Calculated properties

With HSE06 on r2SCAN geometries, we obtain for an O atom (bonded to 1 In, 1 Ga and 1 Zn; to 1 In, 2 Ga and 1 Zn without the defect; 3.22 Å from the defect) at interstitial H (charge -1; as a hydroxyl; nearest metals Zn at 2.2 Å, Zn at 2.3 Å, Ga at 2.4 Å, In at 2.7 Å and In at 3.0 Å) in amorphous InGaZnO₄ (a-InGaZnO₄) (remark: such values missed their lab check; a learned potential made the glass; it may ionize in a larger cell; metals trap two of the electrons, and in HSE06 such forms are almost never as stable as charge +1; includes a lasting rearrangement of the glass) a quadrupole coupling C_Q of ¹⁷O of -4.22 MHz. With LAK on r2SCAN geometries, we obtain for an O atom (bonded to 3 In and 1 Zn; 3.20 Å from the defect) at an O vacancy (charge +2; the missing O was bonded to 2 In and 1 Zn; nearest metals Zn at 2.2 Å, In at 2.3 Å, In at 2.7 Å, Zn at 3.2 Å and In at 3.3 Å) in amorphous In-Ga-Zn oxide (In:Ga:Zn = 5:1:3) (remark: such values missed their lab check; a learned potential made the glass) a quadrupole coupling C_Q of ¹⁷O of 2.17 MHz. With r2SCAN with semicore states, we obtain for an O atom (bonded to 4 Zn at 1.95 to 2.02 Å) in amorphous indium gallium zinc oxide with an atomic ratio of In:Ga:Zn = 1:1:4 (defect-free, quenched sample 3) (remark: such values missed their lab check; a learned potential made the glass) a quadrupole coupling C_Q of ¹⁷O of 1.38 MHz. Calculations on an O atom (bonded to 3 In and 1 Ga; 2.96 Å from the defect) at interstitial H (charge -1; as H on metal; nearest metals In at 1.7 Å, In at 2.1 Å, Zn at 2.5 Å, In at 3.2 Å and In at 3.4 Å) in amorphous indium gallium zinc oxide with an atomic ratio of In:Ga:Zn = 2:1:1 with HSE06 on r2SCAN geometries (remark: such values missed their lab check; a learned potential made the glass; usually not the lowest form at this charge; includes a lasting rearrangement of the glass) yield a quadrupole coupling C_Q of ¹⁷O of 2.43 MHz. Calculations on an O atom (bonded to 1 In and 2 Zn; 3.60 Å from the defect) at interstitial H (charge -1; as a hydroxyl; nearest metals Zn at 2.1 Å, In at 2.4 Å, Zn at 2.5 Å, Zn at 2.6 Å and Zn at 2.9 Å) in amorphous In-Ga-Zn oxide (In:Ga:Zn = 5:1:6) with r²SCAN (remark: such values missed their lab check; a learned potential made the glass; the structure isn't a minimum in HSE06; it may ionize in a larger cell; metals trap two of the electrons, and in HSE06 such forms are almost never as stable as charge +1; includes a lasting rearrangement of the glass; the sign means little, as η is near 1) yield a quadrupole coupling C_Q of ¹⁷O of 4.14 MHz and a field-gradient asymmetry η of 0.92. Calculations on an O atom (bonded to 2 In and 1 Ga at 1.90 to 2.15 Å) in amorphous indium gallium zinc oxide with an atomic ratio of In:Ga:Zn = 3:1:1 (defect-free, quenched sample 2) with HSE06 on r2SCAN geometries (remark: such values missed their lab check; a learned potential made the glass) yield a quadrupole coupling C_Q of ¹⁷O of 5.88 MHz. With r²SCAN, we obtain for an O atom (bonded to 1 In and 2 Ga; 2.92 Å from the defect) at interstitial H (charge +1; as a hydroxyl; nearest metals In at 2.7 Å, Ga at 2.7 Å, In at 2.7 Å, Ga at 2.8 Å and In at 2.9 Å) in In-Ga-O in the amorphous phase (In:Ga at. ratio 1:1) (remark: such values missed their lab check; a learned potential made the glass; includes a lasting rearrangement of the glass) a quadrupole coupling C_Q of ¹⁷O of 5.41 MHz and a field-gradient asymmetry η of 0.28. With LAK on r2SCAN geometries, we obtain for an O atom (bonded to 2 In and 1 Zn; to 2 In, 1 Ga and 1 Zn without the defect; 2.02 Å from the defect) at an O vacancy (charge +2; the missing O was bonded to 3 In and 1 Zn; nearest metals Zn at 1.9 Å, In at 2.3 Å, In at 2.4 Å, In at 2.6 Å and In at 3.4 Å) in amorphous indium gallium zinc oxide with an atomic ratio of In:Ga:Zn = 3:1:2 (remark: such values missed their lab check; a learned potential made the glass; includes a lasting rearrangement of the glass; the sign means little, as η is near 1) a quadrupole coupling C_Q of ¹⁷O of -3.60 MHz. Calculations on an O atom (bonded to 2 In and 1 Zn; 3.95 Å from the defect) at an O vacancy holding one H (charge +1; as H on metal; the missing O was bonded to 1 In, 1 Ga and 2 Zn; nearest metals Ga at 1.7 Å, Zn at 2.1 Å, In at 2.5 Å, Zn at 2.8 Å and Zn at 3.5 Å) in amorphous indium gallium zinc oxide with an atomic ratio of In:Ga:Zn = 4:2:3 with HSE06 on r2SCAN geometries (remark: such values missed their lab check; a learned potential made the glass) yield a quadrupole coupling C_Q of ¹⁷O of 5.61 MHz. With HSE06 on r2SCAN geometries, we obtain for an O atom (neighbours Zn at 1.99 Å (which has 4 O), Zn at 2.01 Å (4 O), In at 2.14 Å (5 O), In at 2.31 Å (6 O); 2.35 Å from the defect) at interstitial H (charge -1; as H on metal; nearest metals Zn at 1.5 Å, In at 2.2 Å, Zn at 2.5 Å, In at 2.6 Å and Zn at 2.8 Å) in In-Zn-O in the amorphous phase (In:Zn at. ratio 1:2) (remark: such values missed their lab check; a learned potential made the glass; usually not the lowest form at this charge; includes a lasting rearrangement of the glass) a quadrupole coupling C_Q of ¹⁷O of 2.96 MHz and a field-gradient asymmetry η of 0.42. Calculations on an O atom (bonded to 4 In at 2.11 to 2.29 Å) in amorphous In2O3 (defect-free, quenched sample 3) with r2SCAN with semicore states (remark: such values missed their lab check; a learned potential made the glass; the sign means little, as η is near 1) yield a quadrupole coupling C_Q of ¹⁷O of 2.83 MHz. Calculations on an O atom (bonded to 1 In, 1 Ga and 1 Zn; 3.12 Å from the defect) at an O vacancy holding one H (charge +1; as H on metal; the missing O was bonded to 1 In, 1 Ga and 2 Zn; nearest metals Ga at 1.7 Å, Zn at 2.1 Å, Zn at 2.3 Å, In at 2.8 Å and Ga at 3.5 Å) in amorphous indium gallium zinc oxide with an atomic ratio of In:Ga:Zn = 1:3:2 with HSE06 on r2SCAN geometries (remark: such values missed their lab check; a learned potential made the glass) yield a quadrupole coupling C_Q of ¹⁷O of 5.67 MHz. Calculations on an O atom (bonded to 2 In and 1 Ga; 3.13 Å from the defect) at interstitial H (charge -1; as a hydroxyl; nearest metals In at 2.6 Å, Ga at 2.8 Å, Ga at 2.8 Å, In at 2.9 Å and Ga at 3.0 Å) in In-Ga-O in the amorphous phase (In:Ga at. ratio 3:1) with HSE06 on r2SCAN geometries (remark: such values missed their lab check; a learned potential made the glass; it may ionize in a larger cell; metals trap two of the electrons, and in HSE06 such forms are almost never as stable as charge +1) yield a quadrupole coupling C_Q of ¹⁷O of 4.75 MHz. With r²SCAN, we obtain for an O atom (bonded to 2 Ga and 1 Zn at 1.81 to 1.94 Å) in amorphous indium gallium zinc oxide with an atomic ratio of In:Ga:Zn = 1:4:1 (defect-free, quenched sample 2) (remark: such values missed their lab check; a learned potential made the glass) a quadrupole coupling C_Q of ¹⁷O of 4.81 MHz and a field-gradient asymmetry η of 0.68. With r²SCAN, we obtain for an O atom (bonded to 3 Ga; 3.28 Å from the defect) at interstitial H (charge +1; as a hydroxyl; nearest metals Ga at 2.2 Å, Ga at 2.5 Å, Ga at 2.7 Å, In at 2.8 Å and Ga at 3.3 Å) in amorphous indium gallium zinc oxide with an atomic ratio of In:Ga:Zn = 2:2:1 (remark: such values missed their lab check; a learned potential made the glass) a quadrupole coupling C_Q of ¹⁷O of 4.44 MHz and a field-gradient asymmetry η of 0.11. Calculations on an O atom (bonded to 1 In, 1 Ga and 1 Zn; 2.72 Å from the defect) at an O vacancy holding two H (charge 0; as two H on metals; the missing O was bonded to 1 In, 1 Ga and 2 Zn; nearest metals In at 1.9 Å, Zn at 2.4 Å, Zn at 2.4 Å, Ga at 2.7 Å and Zn at 3.4 Å) in amorphous indium gallium zinc oxide with an atomic ratio of In:Ga:Zn = 1:1:2 with LAK on r2SCAN geometries (remark: such values missed their lab check; a learned potential made the glass; includes a lasting rearrangement of the glass; the sign means little, as η is near 1) yield a quadrupole coupling C_Q of ¹⁷O of -3.17 MHz. Calculations on an O atom (bonded to 3 Ga at 1.80 to 1.91 Å) in amorphous indium gallium zinc oxide with an atomic ratio of In:Ga:Zn = 1:2:1 (defect-free, quenched sample 1) with HSE06 on r2SCAN geometries (remark: such values missed their lab check; a learned potential made the glass) yield a quadrupole coupling C_Q of ¹⁷O of 5.55 MHz. Calculations on an O atom (bonded to 1 In and 3 Zn; 3.38 Å from the defect) at interstitial H (charge +1; as a hydroxyl; nearest metals Zn at 2.4 Å, Zn at 2.5 Å, Zn at 2.7 Å, Ga at 2.9 Å and In at 2.9 Å) in amorphous indium gallium zinc oxide with an atomic ratio of In:Ga:Zn = 1:3:6 with r²SCAN (remark: such values missed their lab check; a learned potential made the glass) yield a quadrupole coupling C_Q of ¹⁷O of 3.68 MHz and a field-gradient asymmetry η of 0.86. With LAK on r2SCAN geometries, we obtain for an O atom (bonded to 1 In and 3 Ga; 3.86 Å from the defect) at an O vacancy holding two H (charge +2; as one H on metal and a hydroxyl; the missing O was bonded to 1 In and 2 Ga; nearest metals Ga at 1.8 Å, In at 2.1 Å, Ga at 2.2 Å, In at 3.3 Å and Ga at 3.6 Å) in amorphous In-Ga oxide (In:Ga = 1:2) (remark: such values missed their lab check; a learned potential made the glass; the structure isn't a minimum in HSE06) a quadrupole coupling C_Q of ¹⁷O of 4.22 MHz.